With MACE-MPA-0 (machine-learned potential), we obtain for Ca2 Ga4 La1 Si4 Y1 (C2/m) a volume per atom of 21.6 Å3/atom. With r²SCAN, we obtain for S8 Ta3 V2 (C2/m) a net magnetization of 0.24 Bohr magnetons per atom. Calculations on Au4 Cu5 Ni1 (P4/mmm) with AM05 (remark: doubtful: it includes the strain energy of another functional's geometry) yield a formation energy per atom of 0.00 eV per atom. With SCAN+rVV10, we obtain for a neutral nitrogen interstitial defect in Si6 Ti3 V2 Zr1 (Pm) (periodic cell with 24 atoms) a N(E) within ~0.4 eV of EF of 0.578 states/eV per atom. Calculations on a neutral barium vacancy (site 2 of 2) in Ba2 I6 K1 Tl1 (R3) (periodic cell with 30 atoms) with r²SCAN yield a mean outward NN displacement Δr around the defect of 0.171 Å and a displacement d_max of the most displaced host atom of 0.707 Å. With BLYP, we obtain for a thin film exposing the (11-20) face of Pd1 Sb1 Sr1 (thickness ≈ 9 Å, indices referred to the ordered cell, As substituted for the outermost Sb) a N(E) within ~0.2 eV of EF of 0.789 states/eV per atom. Calculations on tin on the titanium site (site 1 of 2) in Hf1 N4 Ti2 V1 (P4mm) (1 in every 8 substituted) with r2SCAN+D3(BJ)-ATM (remark: doubtful: the cells may be in different spin or electronic states, so their differences needn't come from the stated change) yield a N(E) within ~0.4 eV of EF of 0.418 states/eV per atom. With BEEF-vdW, we obtain for Gd1 Pd2 Si2 (Fmmm) a calculated energy gap of 0.00 eV.